{"formula": "ordered Ga₀.₁₂₅Al₀.₈₇₅N", "sg": "Cm", "case": "Agᵢ defect, ordered alloy", "xc": "DD-RSH-CAM", "d_min(Ag–N), q = +2 [angstrom]": 2.06, "d_min(Ag–N), q = +1 [angstrom]": 2.05, "d_min(Ag–N), q = -1 [angstrom]": 2.00}
{"formula": "silicon carbodiimide nitride (Si₂CN₄)", "sg": "Aea2", "case": "Ag_C defect", "xc": "DD-RSH-CAM", "d_min(Ag–N), q = -2 [angstrom]": 2.02, "displacement of Ag from the lattice site in charge state -2 [angstrom]": 0.81, "d_min(Ag–N), q = -3 [angstrom]": 2.06, "displacement of Ag from the lattice site in charge state -3 [angstrom]": 0.82}